Calculated properties

When unstrained NiO (Fm-3m) is measured, the ordered moment is 1.77 μB (for Ni). When NiO [#136] (on the lattice of ZnO) is calculated with PBE, the DOS within ~0.2 eV of E$_F$ is 0.870 states/eV per atom, the spin polarisation near the Fermi level is -80.84 % and the highest spin magnetic moment among all atomic sites is 1.520 μ_B. We ran PBE on ZrWMo2N4 [P2/m] (+1% biaxial strain in the (010) plane) and found that its DOS within ~0.2 eV of E$_F$ is 0.471 states/eV per atom, its strain energy is 4.366 meV/atom and its half-trace of the in-plane stress tensor (compression negative) is 6.349 GPa. When TiTlAlAs2 [P-4m2] is calculated with WC, the DOS within ~0.2 eV of E$_F$ is 0.714 states/eV per atom. We ran r2SCAN on NaCl-type LaSb and found that its DOS within ~0.2 eV of E$_F$ is 0.073 states/eV per atom.